Calculated properties

Calculations on LaPdGe (space group P6_3/mmc, hexagonal) with DFT (r2SCAN) yield a calculated band gap E_g of 0.00 eV. With DFT (r2SCAN), we obtain for B1 lanthanum monoantimonide a G of 33 GPa and a Young's modulus of 82 GPa.